First-principles data

Formula	Method	Remark	Acceptor ionisation energy [eV]
magnesium-doped InP with a dopant concentration of 10^17.3 cm⁻³, grown at 950 °C and anion share 0	HSE (33% exact exchange) defect calculations	-	0.0331
CuScO2 grown in a hydrogen ambient (10^0 bar, 1100 °C, anion share 1, Cu share 0.5) with Ca at a doping level of 10^20.4 cm⁻³ and given a post-growth anneal at 400 °C	HSE06 with PBEsol spin-orbit and vibrational shifts	hydrogen from H2 or its compound with the anion, whichever gives it the lower chemical potential	0.256
aluminum-doped GeO2 with a dopant concentration of 10^18 cm⁻³, grown at 1000 °C with anion share 0.75 and a hydrogen partial pressure of 10^0 bar	VASP (PBEsol with hybrid band edges)	hydrogen from H2 or its compound with the anion, whichever gives it the lower chemical potential	0.313
magnesium-doped c-GaN with a doping level of 10^16 cm⁻³, grown in 10^0 bar of hydrogen at 850 °C (anion share 0.9) and post-annealed at 590 °C	VASP (PBEsol with hybrid band edges)	hydrogen from H2 or its compound with the anion, whichever gives it the lower chemical potential	0.127
InAs-based alloy (GaAs fraction: 47%, dopant: Be, doping level: 10^19.15/cm³, growth temp.: 900 °C, anion share: 0.58)	HSE (33% exact exchange) with PBEsol spin-orbit shift	-	0.0178
cadmium-doped InSe with a dopant concentration of 10^15.2 cm⁻³, grown at 300 °C and anion share 1	HSE06 defect energies with PBEsol spin-orbit shift	-	0.137
sample of AlN grown at 1400 °C (anion share 1) with 10^17 Mg and 10^16 P dopant atoms per cubic centimeter	VASP (PBEsol with hybrid band edges)	-	1.22
phosphorus-doped ZnTe with a dopant concentration of 10^18.85 cm⁻³, grown at 1000 °C and anion share 0.7	HSE (33% exact exchange) with PBEsol spin-orbit shift	-	0.0447